Simulation summary

BN [F4̄3m], +2% (001) biaxial strain, out-of-plane dimension fixed by DFT-PBE → static dielectric constant ε_0 7.2 [measured: unstrained BN (zincblende, F-43m): static permittivity 7.1]
rock-salt CdO, under 12 GPa by DFT-PBEsol (remark: doubtful) → density of states N(E) averaged over approximately E_F ± 0.2 eV 0.036 states/eV per atom
Ge₃Hf₃N₈ [P6̄] by DFT-PBE → m_e* 0.33 m₀
ZrTiH₂ [Pmmm], under uniaxial strain of +1% in the [010] direction by RPBE → density of states N(E) averaged over approximately E_F ± 0.2 eV 0.605 states/eV per atom, mean magnitude of the group velocity on the Fermi surface 2.755 10⁵ m/s, E_strain 0.491 meV atom⁻¹, σ (uniaxial, tension positive) 1.149 GPa
Li₂TaNbO₆ [Fm3̄m] by DFT-r2SCAN → formation enthalpy -2.74 eV atom⁻¹
Ni₂AgAl [Fm3̄m] by DFT-PBEsol → ρ 8.295 g/cm3, mean nearest-neighbour distance 2.541 Å, a-axis length 5.867 Å, average distance from the Ag site to its 8 nearest neighbors 2.541 Å
c-Si by GW (G0W0@PBE) → calculated direct band gap 3.215 eV [measured: smallest direct gap 3.4 eV (diamond, approximate)]
ThAu [Cmcm], biaxially strained by +3% in the (001) plane by DFT-r2SCAN → a-axis length 3.967 Å, b-axis length 12.17 Å, length of lattice vector c 4.415 Å, ρ 13.37 g/cm3, mean nearest-neighbour distance 2.995 Å, shortest Au–X distance (X in the first shell) 2.893 Å
Ba₂GaSbS₆ [Fm3̄m] by DFT (LDA) → ρ 4.722 g/cm3, mean nearest-neighbour distance 2.607 Å, a-axis length 9.748 Å, average distance from the Ga site to its 6 nearest neighbors 2.384 Å
NaLaZr₂O₆ [P4/mmm] by HSE06@PBE → calculated band gap 5.00 eV
TaGe [R3̄m] by DFT (LDA) → density of states N(E) averaged over approximately E_F ± 0.2 eV 0.736 states/eV per atom, mean magnitude of the group velocity on the Fermi surface 4.931 10⁵ m/s
CrN [I4/mmm], under +1.5% shear between [110] and [001] by DFT-PBE (remark: doubtful) → density of states N(E) averaged over approximately E_F ± 0.4 eV 0.503 states/eV per atom